DFT results

crystal, space group, case, functional, E_vac − EF [eV]
GaCa₂Sr (110) surface, P4/mmm, film thickness 7.9 Å, OFR2, 2.83